Calculated properties

Ag4PdSr [No. 216], La-on-Sr substitution (La_Sr), 1 in 4 by mBEEF -> substitution energy -0.92 eV